When Ga4BAs5 in R3m (uniaxial strain ∥ [11-20]: -0.5%) is calculated with PBEsol, the volume is 20.8 Å³/atom.

We ran HISS+SOC on VPd2Au intermetallic in P4/mmm (uniaxial strain ∥ [100]: -1.5%) and found that its volume is 15.0 Å³/atom.

We ran PBEsol on NaLiScMnSe4 in P2/m and found that its density of states within about 0.4 eV of the Fermi level is 0.225 states/eV per atom, its spin polarisation near the Fermi level is 86.62 %, its shear modulus (Hill average) is 24.73 GPa, its Young's modulus (Hill average) is 63.32 GPa, its highest zone-centre vibration of the computed cell is 275.1 cm⁻¹ and its largest spin moment on one atom is 3.796 μB.

When Cs2HgGeSe4 in I-42m is calculated with r2SCAN+rVV10+SOC, the volume is 31.9 Å³/atom.

We ran HSE06 on AlBNP in P3m1 (+0.75% biaxial strain parallel to (0001)) and found that its computed smallest direct gap is 2.249 eV.

We ran HSE06 on InAl2P2Sb in I-4m2 and found that its computed band gap is 1.65 eV.

When beta-lutetium pyrosilicate (+3% biaxial strain parallel to (100)) is calculated with PET-MAD-S 1.6 (machine-learned potential), the energy relative to the unstrained cell is 14.58 meV/atom and the mean in-plane stress, positive in tension is 6.180 GPa.

We ran WC on Fe2Al in I4/mcm and found that its net moment is 1.44 μB/atom.

When the titanium vanadium silicide TiV2Si2 in P4/mbm is calculated with r2SCAN, the density is 5.045 g/cm³, the mean distance to the nearest neighbour is 2.430 Å, the lattice constant a is 6.484 Å, the lattice constant c is 3.224 Å and the mean distance from the V site to its 6 nearest neighbours is 2.507 Å.

We ran HSE06 on AuBS2 in P2_1 and found that its computed band gap is 1.54 eV.

When LaInCN2O2 in P3m1 is calculated with r2SCAN+rVV10 (remark: doubtful), the hole mass (harmonic mean over directions) is 1.768 m_e.

When the sodium gallium indium bromide NaGaIn2Br6 in R-3 is calculated with PET-MAD-S 1.6 (machine-learned potential), the energy of formation is -1.10 eV/atom.

We ran PET-OMat-S (machine-learned potential) on Nb3VSn2 intermetallic in Amm2 and found that its volume is 18.7 Å³/atom.

When TiZrZn2 intermetallic in P4/mmm (constrained to the ScZrZn2 lattice) is calculated with PBEsol+DMFT, the computed band gap is 0.00 eV.

When BeSe in P4/nmm (-0.5% uniaxial strain along [100]) is calculated with r2SCAN+D3(BJ), the energy relative to the unstrained cell is 0.189 meV/atom and the uniaxial stress, positive in tension is -0.660 GPa.

When CsNaNb2O6 in Pm is calculated with LDA, the computed band gap is 1.66 eV.